According to PBEsol, Ti_Al^{0} in TiAlO3 (titanium aluminum oxide) (R3c) (40-atom supercell) has a density of states within about 0.4 eV of the Fermi level of 0.418 states/eV per atom, a spin polarisation near the Fermi level of 44.77 %, a net spin moment of the cell of 3 μB and a largest spin moment on one atom of 0.611 μB. According to r2SCAN, V_N^{0} (next to 1 Al, 1 Mo and 4 W) in W3AlMo2N6 (tungsten aluminum molybdenum nitride) (Cm) (36-atom supercell) has a density of states within about 0.4 eV of the Fermi level of 0.324 states/eV per atom. At the r2SCAN level, V_Mn^{0} (12-fold site) in Mn6SnBi intermetallic (P-6m2) (24-atom supercell) shows a density of states within about 0.4 eV of the Fermi level of 0.883 states/eV per atom, a spin polarisation near the Fermi level of -19.95 %, a net spin moment of the cell of 53.35 μB and a largest spin moment on one atom of 3.521 μB. According to r2SCAN, C substituting for N in CaN2 (I4/mmm) (25% C) has a density of states within about 0.4 eV of the Fermi level of 0.351 states/eV per atom. According to PBE, a free-standing 2D crystal of ZrTiTe2P has a density of states within about 0.4 eV of the Fermi level of 0.439 states/eV per atom. According to LDA, a neutral Ni vacancy (site 2 of 3) in Fe3CoNi8 (Cmmm) (24-atom cell) has a density of states within about 0.4 eV of the Fermi level of 0.834 states/eV per atom, a spin polarisation near the Fermi level of -58.23 %, a net spin moment of the cell of 30.52 μB and a largest spin moment on one atom of 3.054 μB. According to PBE, a neutral Mo-on-Pt antisite (site 2 of 4) in TaMoPt4Si6 (Pm) (24-atom cell) has a density of states within about 0.4 eV of the Fermi level of 0.406 states/eV per atom. At the PBEsol level, SrBaNb2O6 (strontium barium niobium oxide) (P4/mmm) shows a density of states within about 0.4 eV of the Fermi level of 0.233 states/eV per atom. At the optB88-vdW level, Sn substituting for Mo in WMo2TaN4 (P-6m2) (1 in 8) shows a density of states within about 0.4 eV of the Fermi level of 0.333 states/eV per atom. At the LDA level, Be substituting for Ga (next to 1 As and 3 Sb) in Ga3PAsSb (P3m1) (1 in 12) shows a density of states within about 0.4 eV of the Fermi level of 0.089 states/eV per atom. According to r2SCAN, Pa3Sb4 (protactinium antimonide) (I-43d) has a density of states within about 0.4 eV of the Fermi level of 2.229 states/eV per atom. According to PBEsol, TaWC2 (tantalum tungsten carbide) (P-6m2) has a density of states within about 0.4 eV of the Fermi level of 0.486 states/eV per atom.